Computed values

GeSiN2O in Cc by DFT-PBEsol => shortest distance from Ge to its first shell of neighbours 1.765 Å, longest distance from Ge to its first shell of neighbours 1.833 Å
Pt4Ge3Si3 in Pm by DFT-PBEsol => shortest distance from Ge to its first shell of neighbours 2.416 Å, longest distance from Ge to its first shell of neighbours 2.903 Å
Pt8Ge3Si5 in Pm by DFT (LDA) => shortest distance from Ge to its first shell of neighbours 2.479 Å, longest distance from Ge to its first shell of neighbours 2.918 Å
SnGe2Si3N8 in Pm by DFT-PBE => shortest distance from Ge to its first shell of neighbours 1.825 Å, longest distance from Ge to its first shell of neighbours 1.884 Å
GeSi11 in Cm by DFT-PBE => shortest distance from Ge to its first shell of neighbours 2.409 Å, longest distance from Ge to its first shell of neighbours 2.424 Å
Pt8GeSi7 in Pm by DFT-PBEsol => shortest distance from Ge to its first shell of neighbours 2.501 Å, longest distance from Ge to its first shell of neighbours 2.906 Å
ZrVSiGe in Pmm2, +1.2% biaxial strain in the (001) plane by DFT-PBEsol (remark: doubtful) => shortest distance from Ge to its first shell of neighbours 2.670 Å
SnGeO4 in P21/c by DFT-PBE => shortest distance from Ge to its first shell of neighbours 1.888 Å, longest distance from Ge to its first shell of neighbours 1.987 Å